- zinc(II) oxide, N on the O site neighboring an interstitial Li atom, charge +1, spin 1/2, about Cs symmetry, nucleus: Zn with 3 O at 1.91 to 2.08 Å, 1 N at 1.96 Å and 1 Li at 2.38 Å, 1.96 Å from the atom with the most spin, mean of 2 alike: PBEsol on HSE06 geometries (remark: the isotropic part lacks core polarization) ⁶⁷Zn Fermi contact parameter a -18.7 MHz, axial component (A∥ − A_iso)/2 of the ⁶⁷Zn hyperfine tensor -1.97 MHz
- aluminium nitride, Ti on the Al site neighboring Zn on the Al site, charge +1, spin 1/2, about Cs symmetry, nucleus: Zn with 4 N at 1.95 to 2.21 Å, part of the defect, 2.21 Å from the atom with the most spin: DD-PBE0 on HSE06 geometries (remark: the isotropic part lacks core polarization) ⁶⁷Zn Fermi contact parameter a -57.0 MHz, axial component (A∥ − A_iso)/2 of the ⁶⁷Zn hyperfine tensor 8.86 MHz
- tetragonal rutile stannic oxide, Zn on the Sn site neighboring Zn on the Sn site, charge -3, spin 1/2, about Cs symmetry, nucleus: Zn with 6 O at 2.01 to 2.15 Å, part of the defect, 2.15 Å from the atom with the most spin: PBEsol on HSE06 geometries (remark: a mean over unlike nuclei or directions; another electronic state than HSE06's; the isotropic part lacks core polarization) ⁶⁷Zn Fermi contact parameter a -13.7 MHz, axial component (A∥ − A_iso)/2 of the ⁶⁷Zn hyperfine tensor -2.00 MHz
- diamond cubic Si (Fd-3m), Zn on Si's site next to interstitial Co, charge 0, spin 1/2, about Cs symmetry, nucleus: Zn with 4 Si at 2.29 to 2.60 Å and 1 Co at 2.40 Å, part of the defect, 2.4 Å from the atom with the most spin: PBEsol on HSE06 geometries (remark: the ground state is unsure; may be spin-contaminated; the isotropic part lacks core polarization) ⁶⁷Zn Fermi contact parameter a -8.75 MHz, axial component (A∥ − A_iso)/2 of the ⁶⁷Zn hyperfine tensor -3.40 MHz